Computed values

Al1 As4 In3 (No. 215), platinum at the aluminum position, an ordered alloy by HSE06 (remark: a lower state may be missing) → zero-phonon line (ZPL) for electron capture at q = +1 0.69 eV, d_FC (electron capture, initial charge state +1) 0.12 eV, ⟨ħω⟩ (e⁻ capture, initial q = +1) 21 meV, lower limit of the Huang-Rhys parameter for electron capture at q = +1 5.4, classical barrier for nonradiative electron capture in the +1 charge state 0.71 eV, peak emission energy E_em for electron capture at charge +1 (if radiative) 0.57 eV
Al8 As7 Sb1 (No. 216), phosphorus interstitial defect, an ordered alloy by DD-RSH-CAM (remark: a lower state may be missing; a charge may not be stable; this method missed its lab check on levels) → ZPL position for hole capture by a center of charge 0 0.90 eV
Mg1 Se8 Zn7 (No. 216), palladium at the zinc position, an ordered alloy, on the 4b site with 4 Se neighbours at a mean 2.47 Å by r2SCAN with HSE06 band edges → ZPL position for hole capture by a center of charge -1 1.47 eV, structural relaxation energy after a defect of charge -1 captures a hole 0.20 eV, average phonon energy for hole capture in charge state -1 22 meV, lower limit of the Huang-Rhys parameter for hole capture at q = -1 9.0, classical barrier ΔE_b for non-radiative hole capture in the -1 charge state 1.99 eV, full width at half maximum of the emission band at 300 K for hole capture at charge -1 0.25 eV
ZrSiO4 (I41/amd), Zn on Si's site by DD-RSH-CAM → zero-phonon line (ZPL) for electron capture at q = -1 5.32 eV, d_FC (electron capture, initial charge state -1) 1.54 eV, ⟨ħω⟩ (e⁻ capture, initial q = -1) 55 meV, lower limit of the Huang-Rhys parameter for electron capture at q = -1 28.1, classical barrier for nonradiative electron capture in the -1 charge state 2.31 eV, peak emission energy E_em for electron capture at charge -1 (if radiative) 3.77 eV
Al3 In1 P4 (No. 215), rhenium at the aluminum position, an ordered alloy by HSE06 → zero-phonon line (ZPL) for electron capture at q = +1 1.47 eV, d_FC (electron capture, initial charge state +1) 0.11 eV, peak emission energy E_em for electron capture at charge +1 (if radiative) 1.36 eV, emission bandwidth at 300 K for electron capture by a center of charge +1 0.18 eV
MgZnSe2 (P-4m2), Cr on Mg's site, an ordered alloy by DD-RSH-CAM (remark: this method missed its lab check on levels) → zero-phonon line (ZPL) for electron capture at q = +1 3.10 eV, d_FC (electron capture, initial charge state +1) 0.49 eV, ⟨ħω⟩ (e⁻ capture, initial q = +1) 26 meV, lower limit of the Huang-Rhys parameter for electron capture at q = +1 18.9, classical barrier for nonradiative electron capture in the +1 charge state 3.48 eV, peak emission energy E_em for electron capture at charge +1 (if radiative) 2.61 eV
Al1 In1 P2 (No. 115), palladium at the indium position by r2SCAN with HSE06 band edges → zero-phonon line (ZPL) for electron capture at q = 0 1.29 eV, d_FC (electron capture, initial charge state 0) 0.19 eV, ⟨ħω⟩ (e⁻ capture, initial q = 0) 36 meV, lower limit of the Huang-Rhys parameter for electron capture at q = 0 5.4, classical barrier for nonradiative electron capture in the 0 charge state 1.55 eV, emission bandwidth at 300 K for electron capture by a center of charge 0 0.25 eV
cubic Dy₂O₃, platinum at the dysprosium position, on the 24d site with 6 O neighbours at a mean 2.28 Å by DD-RSH-CAM (remark: a charge may not be stable) → ZPL position for hole capture by a center of charge 0 3.44 eV, structural relaxation energy after a defect of charge 0 captures a hole 2.06 eV, average phonon energy for hole capture in charge state 0 41 meV, lower limit of the Huang-Rhys parameter for hole capture at q = 0 50.4, classical barrier ΔE_b for non-radiative hole capture in the 0 charge state 0.23 eV, peak emission energy E_em for hole capture at charge 0 (if radiative) 1.38 eV
trigonal LiNbO₃, strontium at the lithium position by DD-RSH-CAM (remark: this method missed its lab check on levels) → ZPL position for hole capture by a center of charge 0 5.28 eV, structural relaxation energy after a defect of charge 0 captures a hole 0.98 eV, average phonon energy for hole capture in charge state 0 89 meV, lower limit of the Huang-Rhys parameter for hole capture at q = 0 10.9, classical barrier ΔE_b for non-radiative hole capture in the 0 charge state 4.74 eV, peak emission energy E_em for hole capture at charge 0 (if radiative) 4.31 eV
C1 N4 Si2 (No. 41), tin at the silicon position by r2SCAN with HSE06 band edges (remark: may be too deep) → ZPL position for hole capture by a center of charge -2 3.59 eV, structural relaxation energy after a defect of charge -2 captures a hole 1.27 eV, average phonon energy for hole capture in charge state -2 59 meV, lower limit of the Huang-Rhys parameter for hole capture at q = -2 21.6, classical barrier ΔE_b for non-radiative hole capture in the -2 charge state 1.05 eV, full width at half maximum of the emission band at 300 K for hole capture at charge -2 0.71 eV
distorted-rutile NbO₂ (No. 88), phosphorus at the oxygen position, on the 16f site with 3 Nb neighbours at a mean 2.04 Å by HSE06 (remark: a charge may not be stable; not checked against measurements) → ZPL position for hole capture by a center of charge -1 1.15 eV, structural relaxation energy after a defect of charge -1 captures a hole 0.72 eV, average phonon energy for hole capture in charge state -1 46 meV, classical barrier ΔE_b for non-radiative hole capture in the -1 charge state 0.06 eV
rhombohedral Bi2Te3 (R-3m), interstitial Co by r2SCAN+rVV10 with HSE06 band edges (remark: a lower state may be missing; a charge may not be stable; this method missed its lab check on levels) → zero-phonon line (ZPL) for electron capture at q = +2 0.55 eV, d_FC (electron capture, initial charge state +2) 0.21 eV, emission bandwidth at 300 K for electron capture by a center of charge +2 0.25 eV
zinc-blende BP (F-43m), Au on B's site by DD-RSH-CAM → ZPL position for hole capture by a center of charge -1 1.21 eV
Zn2SnO4 (P4122), Mo on Zn's site, on the 4a site with 6 O neighbours at a mean 2.13 Å by r2SCAN with HSE06 band edges (remark: a lower state may be missing; an unsure finite-size correction) → zero-phonon line (ZPL) for electron capture at q = +3 1.70 eV, d_FC (electron capture, initial charge state +3) 0.83 eV, ⟨ħω⟩ (e⁻ capture, initial q = +3) 69 meV, lower limit of the Huang-Rhys parameter for electron capture at q = +3 12.1, classical barrier for nonradiative electron capture in the +3 charge state 0.23 eV, emission bandwidth at 300 K for electron capture by a center of charge +3 0.60 eV
zinc-blende AlP (F-43m), Mn on Al's site by r2SCAN with HSE06 band edges (remark: this method missed its lab check on levels) → zero-phonon line (ZPL) for electron capture at q = 0 1.32 eV, d_FC (electron capture, initial charge state 0) 0.21 eV, ⟨ħω⟩ (e⁻ capture, initial q = 0) 46 meV, lower limit of the Huang-Rhys parameter for electron capture at q = 0 4.6, classical barrier for nonradiative electron capture in the 0 charge state 1.45 eV, emission bandwidth at 300 K for electron capture by a center of charge 0 0.28 eV
Al3 Ga1 P4 (No. 215), carbon interstitial defect, an ordered alloy by DD-RSH-CAM (remark: a lower state may be missing; this method missed its lab check on levels) → zero-phonon line (ZPL) for electron capture at q = +1 1.56 eV, d_FC (electron capture, initial charge state +1) 0.39 eV, ⟨ħω⟩ (e⁻ capture, initial q = +1) 62 meV, lower limit of the Huang-Rhys parameter for electron capture at q = +1 6.3, classical barrier for nonradiative electron capture in the +1 charge state 0.86 eV, peak emission energy E_em for electron capture at charge +1 (if radiative) 1.17 eV
Cd1 Mg3 Te4 (No. 215), iridium at the cadmium position, an ordered alloy by r2SCAN+rVV10 with HSE06 band edges → zero-phonon line (ZPL) for electron capture at q = +1 1.95 eV, d_FC (electron capture, initial charge state +1) 0.38 eV, ⟨ħω⟩ (e⁻ capture, initial q = +1) 21 meV, lower limit of the Huang-Rhys parameter for electron capture at q = +1 18.0, classical barrier for nonradiative electron capture in the +1 charge state 1.62 eV, emission bandwidth at 300 K for electron capture by a center of charge +1 0.34 eV
rhombohedral BaTiO₃, tantalum at the titanium position by DD-RSH-CAM (remark: this method missed its lab check on levels) → ZPL position for hole capture by a center of charge 0 3.73 eV, structural relaxation energy after a defect of charge 0 captures a hole 1.10 eV, average phonon energy for hole capture in charge state 0 79 meV, lower limit of the Huang-Rhys parameter for hole capture at q = 0 13.9, classical barrier ΔE_b for non-radiative hole capture in the 0 charge state 1.57 eV, peak emission energy E_em for hole capture at charge 0 (if radiative) 2.63 eV
Mg1 Se4 Zn3 (No. 215), chromium at the zinc position, an ordered alloy by HSE06 (remark: this method missed its lab check on levels) → zero-phonon line (ZPL) for electron capture at q = +1 2.05 eV, d_FC (electron capture, initial charge state +1) 0.42 eV, ⟨ħω⟩ (e⁻ capture, initial q = +1) 25 meV, lower limit of the Huang-Rhys parameter for electron capture at q = +1 16.5, classical barrier for nonradiative electron capture in the +1 charge state 1.58 eV, peak emission energy E_em for electron capture at charge +1 (if radiative) 1.63 eV
Al4 As1 Sb3 (No. 215), boron interstitial defect, an ordered alloy by HSE06 (remark: a lower state may be missing; a charge may not be stable; this method missed its lab check on levels) → ZPL position for hole capture by a center of charge 0 1.00 eV, structural relaxation energy after a defect of charge 0 captures a hole 0.47 eV, average phonon energy for hole capture in charge state 0 20 meV, lower limit of the Huang-Rhys parameter for hole capture at q = 0 23.7, classical barrier ΔE_b for non-radiative hole capture in the 0 charge state 0.15 eV, peak emission energy E_em for hole capture at charge 0 (if radiative) 0.53 eV
HfSiO4 (I41/amd), Au on Hf's site by DD-RSH-CAM → zero-phonon line (ZPL) for electron capture at q = -1 5.59 eV, d_FC (electron capture, initial charge state -1) 1.33 eV, ⟨ħω⟩ (e⁻ capture, initial q = -1) 89 meV, lower limit of the Huang-Rhys parameter for electron capture at q = -1 15.0, classical barrier for nonradiative electron capture in the -1 charge state 3.41 eV, peak emission energy E_em for electron capture at charge -1 (if radiative) 4.26 eV
B-Nb₂O₅, vanadium at the niobium position by r2SCAN with HSE06 band edges (remark: this method missed its lab check on levels) → ZPL position for hole capture by a center of charge -1 2.91 eV, structural relaxation energy after a defect of charge -1 captures a hole 0.79 eV, average phonon energy for hole capture in charge state -1 82 meV, lower limit of the Huang-Rhys parameter for hole capture at q = -1 9.6, classical barrier ΔE_b for non-radiative hole capture in the -1 charge state 1.42 eV, full width at half maximum of the emission band at 300 K for hole capture at charge -1 0.63 eV
3R-MoS2 (R3m), K on Mo's site by HSE06 → ZPL position for hole capture by a center of charge -2 0.69 eV, structural relaxation energy after a defect of charge -2 captures a hole 0.05 eV, peak emission energy E_em for hole capture at charge -2 (if radiative) 0.64 eV, full width at half maximum of the emission band at 300 K for hole capture at charge -2 0.11 eV
luzonite Ga3AlAs4 (P-43m), interstitial Mo, an ordered alloy by DD-RSH-CAM (remark: a lower state may be missing; this method missed its lab check on levels) → zero-phonon line (ZPL) for electron capture at q = +1 0.95 eV, d_FC (electron capture, initial charge state +1) 0.15 eV, ⟨ħω⟩ (e⁻ capture, initial q = +1) 26 meV, lower limit of the Huang-Rhys parameter for electron capture at q = +1 5.7, classical barrier for nonradiative electron capture in the +1 charge state 1.09 eV, peak emission energy E_em for electron capture at charge +1 (if radiative) 0.81 eV